First-principles data

When Ge–O bond cleavage in GeF3-OSiH3 (a cluster model of SiGe oxide) by HF in aqueous solution (3 additional explicit water molecules, 1 M etchant, associative mechanism) is calculated with ωB97M-V/C-PCM//B3LYP-D4 (remark: this method missed its lab check; the change with temperature is unreliable), the log10 of the pseudo-first-order Eyring rate constant per bond in s⁻¹ at 80 °C and 1 mol/L etchant is 5.8.

We ran PBE0-D3(BJ)/SMD//B3LYP-D4 on aq. HO2⁻ oxidation of SiH2(SiH3)-SiH3 (Si-Si bond, Si cluster model) (stepwise oxidation, etchant concentration 1 mol/L, no extra explicit H2O) (remark: this method missed its lab check; the change with temperature is unreliable; with so few waters the barrier may be far off) and found that its log10 of the pseudo-first-order Eyring rate constant per bond in s⁻¹ at 80 °C and 1 mol/L etchant is 7.2.

When the HCl-assisted oxidation by H2O2 in water of the Ge-Si bond in a GeH2(OH)-SiH3 cluster representing SiGe (stepwise oxidation by 1 molar preassociated etchant with 3 added explicit waters) is calculated with r2SCAN-D4/SMD//B3LYP-D4 (remark: this method missed its lab check; the change with temperature is unreliable; ωB97M-V's barriers for Ge and SiGe are far above those from measured etch rates), the log10(k_Eyring/s⁻¹) per bond at 80 °C with 1 mol/L pre-associated etchant is 0.5.

We ran ωB97M-V/C-PCM//B3LYP-D4 on Si-H scission by HF2⁻ (aq., Si(OSiH3)2(SiH3)-H cluster for native Si oxide) (3 additional explicit water molecules, 1 M etchant, associative mechanism) (remark: this method missed its lab check; the change with temperature is unreliable) and found that its log10 of the pseudo-first-order Eyring rate constant per bond in s⁻¹ at 80 °C and 1 mol/L etchant is 2.0.

We ran ωB97M-V/C-PCM//B3LYP-D4 on the cleavage of the B–O bond in the borosilicate glass model cluster BF2–OSi(OH)3 by aqueous F⁻ (3 additional explicit water molecules, 1 M etchant, associative mechanism) (remark: this method missed its lab check; the change with temperature is unreliable; the vibrations don't confirm a saddle) and found that its log10 of the pseudo-first-order Eyring rate constant per bond in s⁻¹ at 80 °C and 1 mol/L etchant is -1.2.

We ran ωB97M-V/C-PCM//B3LYP-D4 on the aqueous cleavage of the Ge-Ge bond of Ge(OGeH3)(GeH3)2-GeH3 (a cluster model of germanium under its native oxide) by F⁻ (3 more waters included explicitly, 1 mol dm⁻³ etchant, proceeds directly with no adduct) (remark: this method missed its lab check; the change with temperature is unreliable; ωB97M-V's barriers for Ge and SiGe are far above those from measured etch rates) and found that its log10 of the pseudo-first-order Eyring rate constant per bond in s⁻¹ at 80 °C and 1 mol/L etchant is -7.2.

We ran LC-ωPBE-D3(BJ)/SMD//B3LYP-D4 on the aqueous reaction of H3PO4 with Si(OH)3–NHSiH3 (a molecular model of silicon nitride) to cleave the Si–N linkage (4 additional explicit water molecules, 1 M etchant, associative mechanism) (remark: this method missed its lab check; the change with temperature is unreliable; ωB97M-V's Si-N barriers are far below those from measured etch rates) and found that its log10 of the pseudo-first-order Eyring rate constant per bond in s⁻¹ at 80 °C and 1 mol/L etchant is 5.2 and its log10 of the pseudo-first-order Eyring rate constant per bond in s⁻¹ at 160 °C and 1 mol/L etchant is 4.8.

When the titanium silicate model compound Si(OH)3-OTi(OH)3 undergoing neutral Si–O hydrolysis in aqueous medium (associative mechanism, in pure water, 3 extra water molecules treated explicitly) is calculated with ωB97M-V/SMD//B3LYP-D4 (remark: this method missed its lab check; the metal has fewer neighbors than in many solids, so may react far more easily than its film; the metal may hold too few waters; forms with a further bridge, which can be much lower, were left out), the log10(k_Eyring/s⁻¹) per bond at 25 °C in pure water is 1.9.

When Ge–Si bond scission in aqueous GeH3-SiH3, a molecular model of SiGe, by H2O with the aid of NH3 (3 more waters included explicitly, 1 mol dm⁻³ etchant, proceeds directly with no adduct) is calculated with LC-ωPBE-D3(BJ)/SMD//B3LYP-D4 (remark: this method missed its lab check; the change with temperature is unreliable; rough, as its top isn't a saddle; ωB97M-V's barriers for Ge and SiGe are far above those from measured etch rates), the log10 of the pseudo-first-order Eyring rate constant per bond in s⁻¹ at 80 °C and 1 mol/L etchant is -12.4.

When the aqueous cleavage of the Si-H bond of SiH-H on an edge of a ten-atom cage cut from silicon and capped with H, as on a (100) face (a cluster model of silicon) by HF2⁻ with NH4⁺ (explicit solvation by 3 extra waters, 1 molar etchant in preassociated form, associative channel) is calculated with PBE0-D3(BJ)/SMD//B3LYP-D4 (remark: this method missed its lab check; the change with temperature is unreliable), the log10(k_Eyring/s⁻¹) per bond at 80 °C with 1 mol/L pre-associated etchant is -1.2.

When the aqueous cleavage of the Si-N bond of Si(OH)3-NH2 (a cluster model of silicon nitride) by OH⁻ (6 further explicit waters, etchant at 1 mol/L, associative path) is calculated with ωB97M-V/C-PCM//B3LYP-D4 (remark: this method missed its lab check; the change with temperature is unreliable; ωB97M-V's Si-N barriers are far below those from measured etch rates), the log10 of the pseudo-first-order Eyring rate constant per bond in s⁻¹ at 80 °C and 1 mol/L etchant is 4.5.

When cleavage of the Si-O bond of Si(CH3)2-O by OH⁻ in aqueous solution, ring Si(CH3)2O(SiH2O) (cluster model of a low-k organosilicate) (3 more waters included explicitly, 1 mol dm⁻³ etchant, proceeds directly with no adduct) is calculated with ωB97M-V/C-PCM//B3LYP-D4 (remark: this method missed its lab check; the change with temperature is unreliable), the log10 of the pseudo-first-order Eyring rate constant per bond in s⁻¹ at 80 °C and 1 mol/L etchant is 5.6.

We ran DLPNO-CCSD(T)/CBS//B3LYP-D4 plus ωB97M-V/SMD solvation on Si-O bond breaking by H3PO4(aq) in SiO2 modeled as a Si(OH)2F-OSiH3 cluster (with 1 more explicit water and 1 M etchant, adduct-forming associative path) (remark: this method missed its lab check; the change with temperature is unreliable) and found that its log10 of the pseudo-first-order Eyring rate constant per bond in s⁻¹ at 80 °C and 1 mol/L etchant is 1.2 and its log10 of the pseudo-first-order Eyring rate constant per bond in s⁻¹ at 160 °C and 1 mol/L etchant is 1.4.

We ran PBE0-D3(BJ)/SMD//B3LYP-D4 on the aqueous cleavage of the Hf-N bond of Hf(OH)3-NH2 (a cluster model of the oxidised surface of a nitride of Hf) by acid hydrolysis with H3O⁺ (3 further explicit waters, etchant at 1 mol/L, hydrolysis) (remark: this method missed its lab check; the change with temperature is unreliable; the metal has fewer neighbors than in many solids, so may react far more easily than its film; the metal may hold too few waters; ωB97M-V's barriers on metals are below measured ones) and found that its log10 of the pseudo-first-order Eyring rate constant per bond in s⁻¹ at 80 °C and 1 mol/L etchant is 5.4 and its log10 of the pseudo-first-order Eyring rate constant per bond in s⁻¹ at 160 °C and 1 mol/L etchant is 6.8.

When Ge–Si bond scission in aqueous GeH3-SiH3, a molecular model of SiGe, by H2O with the aid of H3PO4 (3 more waters included explicitly, 1 mol dm⁻³ etchant, proceeds directly with no adduct) is calculated with LC-ωPBE-D3(BJ)/SMD//B3LYP-D4 (remark: this method missed its lab check; the change with temperature is unreliable; ωB97M-V's barriers for Ge and SiGe are far above those from measured etch rates), the log10 of the pseudo-first-order Eyring rate constant per bond in s⁻¹ at 80 °C and 1 mol/L etchant is -17.8 and the log10 of the pseudo-first-order Eyring rate constant per bond in s⁻¹ at 160 °C and 1 mol/L etchant is -13.7.

We ran LC-ωPBE-D3(BJ)/SMD//B3LYP-D4 on the aqueous scission of the yttrium–oxygen bond in Y(OH)2(H2O)-OY(OH)2(H2O) (a molecular model for Y2O3) by HF in the presence of H3O⁺ (reactants plus 3 explicit H2O, preformed etchant complex conc. 1 M, incoming group attaches to the metal first) (remark: this method missed its lab check; the change with temperature is unreliable; the metal has fewer neighbors than in many solids, so may react far more easily than its film; the metal may hold too few waters; ωB97M-V's barriers on metals are below measured ones; forms with a further bridge, which can be much lower, were left out) and found that its log10(k_Eyring/s⁻¹) per bond at 80 °C with 1 mol/L pre-associated etchant is 6.6.

We ran LC-ωPBE-D3(BJ)/SMD//B3LYP-D4 on Si-O bond breaking by HF(aq) in SiO2 modeled as a Si(OH)2F-OSiH3 cluster (6 additional explicit water molecules, 1 M etchant, associative mechanism) (remark: this method missed its lab check; the change with temperature is unreliable) and found that its log10 of the pseudo-first-order Eyring rate constant per bond in s⁻¹ at 80 °C and 1 mol/L etchant is 5.0.

We ran r2SCAN-D4/SMD//B3LYP-D4 on OH⁻-mediated Si–Ge bond scission in the SiGe model cluster SiH2(GeH3)-GeH3 in water (4 additional explicit water molecules, 1 M etchant, associative mechanism) (remark: this method missed its lab check; the change with temperature is unreliable; ωB97M-V's barriers for Ge and SiGe are far above those from measured etch rates) and found that its log10 of the pseudo-first-order Eyring rate constant per bond in s⁻¹ at 80 °C and 1 mol/L etchant is 3.5.

We ran ωB97M-V/C-PCM//B3LYP-D4 on aqueous H2O2 + HF oxidation of the Si–H bond of Si(OH)3-H (stepwise oxidation by 1 molar preassociated etchant with 3 added explicit waters) (remark: this method missed its lab check; the change with temperature is unreliable) and found that its log10(k_Eyring/s⁻¹) per bond at 80 °C with 1 mol/L pre-associated etchant is -6.3.

We ran PBE0-D3(BJ)/SMD//B3LYP-D4 on the GeH(GeH3)(OH)-GeH3 germanium cluster model with its Ge-Ge bond oxidized by H2O2 and F⁻ in aqueous solution (3 additional explicit water molecules, 1 M preassociated etchant, single-step oxidation) (remark: this method missed its lab check; the change with temperature is unreliable; ωB97M-V's barriers for Ge and SiGe are far above those from measured etch rates) and found that its log10(k_Eyring/s⁻¹) per bond at 80 °C with 1 mol/L pre-associated etchant is -8.1.

When H3O⁺-promoted hydrolysis in water of the Sn-O bond in SnF3-OSi(OH)3, a cluster model of tin silicate (hydrolysis in 1 M etchant with 3 extra explicit solvent waters) is calculated with ωB97M-V/C-PCM//B3LYP-D4 (remark: this method missed its lab check; the change with temperature is unreliable; the metal has fewer neighbors than in many solids, so may react far more easily than its film; the metal may hold too few waters; ωB97M-V's barriers on metals are below measured ones; forms with a further bridge, which can be much lower, were left out), the log10 of the pseudo-first-order Eyring rate constant per bond in s⁻¹ at 80 °C and 1 mol/L etchant is 6.7 and the log10 of the pseudo-first-order Eyring rate constant per bond in s⁻¹ at 160 °C and 1 mol/L etchant is 8.0.

When the aqueous cleavage of the Si-O bond of SiF3-OSiH3 (a cluster model of SiO2) by water (4 further explicit waters, in pure water, associative path) is calculated with PBE0-D3(BJ)/SMD//B3LYP-D4 (remark: this method missed its lab check; the change with temperature is unreliable), the log10(k_Eyring/s⁻¹) per bond at 80 °C in pure water is 6.1 and the log10(k_Eyring/s⁻¹) per bond at 160 °C in pure water is 5.8.

When aq. ClO⁻ oxidation of SiH(OH)2-SiH3 (Si-Si bond, Si cluster model) (with 3 extra water molecules treated explicitly, 1 mol L⁻¹ etchant, oxidation via a multistep mechanism) is calculated with LC-ωPBE-D3(BJ)/SMD//B3LYP-D4 (remark: this method missed its lab check; the change with temperature is unreliable; only the oxidant's O transfer was searched, and its Cl transfer may be much faster), the log10 of the pseudo-first-order Eyring rate constant per bond in s⁻¹ at 80 °C and 1 mol/L etchant is 2.7.

When the aqueous cleavage of the Si-Si bond of Si(OH)2-Si on an edge of a ten-atom cage cut from silicon and capped with H, as on a (100) face (a cluster model of silicon) by water (helped by H3PO4) (3 further explicit waters, etchant at 1 mol/L, associative path) is calculated with LC-ωPBE-D3(BJ)/SMD//B3LYP-D4 (remark: this method missed its lab check; the change with temperature is unreliable), the log10 of the pseudo-first-order Eyring rate constant per bond in s⁻¹ at 80 °C and 1 mol/L etchant is -3.7 and the log10 of the pseudo-first-order Eyring rate constant per bond in s⁻¹ at 160 °C and 1 mol/L etchant is -2.8.